Calculated properties

compound & symmetry & case & method & remark & result & measured \\
\hline
W2S3Se & P3m1, #156 & - & PBE+D3(BJ) & - & a-axis lattice constant 3.183 angstrom; c 12.29 angstrom; D_calc 8.360 g/cm3; mean NN distance 2.430 angstrom & - \\
SnSiO4 & C2 & -2.4% biaxial strain in the (010) plane & DFT-PBEsol & - & average electron effective mass 0.63 m_0 & - \\
PbSiGe2 & P-4m2, #115 & -2% axial strain in the [110] direction & SevenNet-0 (machine-learned potential) & doubtful: it relaxed to a cell whose proportions differ from the given one's by over 8% & V/N 27.5 Å^3/atom & - \\
D022 NbAl3 & I4/mmm & - & DFT-PBEsol & without LO-TO splitting & highest-frequency Γ mode without LO–TO splitting 360 cm^-1 & - \\
CuZn2GaSe4 & R3m, #160 & - & rSCAN & - & density of electronic states g(E) within roughly 0.2 eV on either side of the Fermi level 0.221 states/eV per atom & - \\
rock-salt ZrN & Fm-3m, #225 & - & PBE+SOC & doubtful: it includes the strain energy of another functional's geometry & E_f -1.75 eV/atom & formation enthalpy -87 kcal/mol (298 K) \\
ZrTaC2 & P4/mmm, #123 & - & DFT-PBEsol & - & lowest optical-branch frequency at the BZ center (negative for an imaginary mode) 195.2 cm^-1 & - \\
Ba2RuNbO6 & Fm-3m, #225 & - & SevenNet-l3i5 (machine-learned potential) & - & V/N 13.9 Å^3/atom & - \\
Cd3MgZn2O6 & P31m, #157 & -1% axial strain in the [11-20] direction & MACE-MPA-0 (machine-learned potential) & - & energy relative to the unstrained structure 0.372 meV/atom; uniaxial stress σ (positive in tension) -0.815 GPa & - \\
TiTaNbC3 & P3m1, #156 & ε_biax = +2.25% in the (10-10) plane, all other strains zero & optB86b-vdW & - & calculated electronic band gap 0.00 eV & - \\
CsCdI2Br & C2, #5 & - & DFT (LDA) & - & E_f -1.31 eV/atom & - \\
SnSiC2 & P3m1, #156 & -2% axial strain in the [0001] direction & HSE06@PBE & - & calculated electronic band gap 1.60 eV & - \\
CaLaTi2O6 & Fm-3m, #225 & at 6 GPa & DFT-PBE & - & a-axis lattice constant 7.769 angstrom; D_calc 5.250 g/cm3; mean NN distance 2.103 angstrom; minimum first-shell distance around O 1.942 angstrom; longest O–neighbour distance in the first coordination sphere 1.942 angstrom; volume change -3.060 % & - \\
Hg3CdS2Te2 & P4/mmm, #123 & - & DFT-PBE & - & density of electronic states g(E) within roughly 0.2 eV on either side of the Fermi level 0.508 states/eV per atom & - \\
HgAlInTe2Se2 & C2, #5 & - & PBE+D4 & - & harmonic average of the effective mass of holes over crystal directions 0.227 m_0 & - \\
Ti2Ni2Cu2Al9 & P3m1, #156 & +2.25% [0001]/[11-20] shear strain & PET-OMat-S (machine-learned potential) & - & energy relative to the unstrained structure 1.375 meV/atom; σ_shear 1.287 GPa & - \\
D023 ZrAl3 & I4/mmm & +4.5% biaxial strain in the (001) plane & TPSS & - & density of electronic states g(E) within roughly 0.2 eV on either side of the Fermi level 0.329 states/eV per atom & - \\
Na3Sb & Pmm2, #25 & at 4 GPa & DFT-r2SCAN & - & volume change -13.98 % & - \\
Pb2GaNbO6 & P4/mmm, #123 & - & SevenNet-l3i5 (machine-learned potential) & - & V/N 13.2 Å^3/atom & - \\
GeSi2N4 & Pm, #6 & +3% axial strain in the [100] direction & DFT-PBEsol & - & longest Ge–neighbour distance in the first coordination sphere 1.851 angstrom; average lateral strain -0.835 % & - \\
Sn2Ge2SeSTe2 & Pm, #6 & biaxially strained by -1.5% in the (001) plane & DFT (LDA) & - & V/N 24.8 Å^3/atom & - \\
mohite (Cu2SnS3) & - & biaxially strained by -0.8% in the (100) plane & DFT-PBEsol & - & energy relative to the unstrained structure 1.249 meV/atom; average of the two in-plane principal stresses (tension taken as positive) -1.156 GPa & - \\
Ag4CuAl5 & P-6m2, #187 & at 3 GPa & PET-OMat-S (machine-learned potential) & - & V/N 15.7 Å^3/atom & - \\
Sn2SSe & - & sheet & DFT-HSE06 & - & CBM depth below vacuum 3.09 eV & - \\